{"compound": "Pb3SSe2", "space_group": "Immm", "method": "PBE+SOC", "remark": "doubtful: the gap is so narrow that the bands may be crossed or inverted", "calculated smallest valence-to-conduction band gap at the same k-point [eV]": 0.024}
{"compound": "MoSSe", "space_group": "P-3m1", "system": "2D form, 5 layers", "method": "HSE06@PBE", "calculated smallest valence-to-conduction band gap at the same k-point [eV]": 2.226}